Simulation summary

We ran DD-r2SCANH on LiAgCdSiSe3Te (P1, #1) and found that its calculated band gap is 2.2 eV.

When rhombohedral BiAlO3 (R3c, #161) is calculated with DFT (LDA), the calculated band gap is 2.6 eV.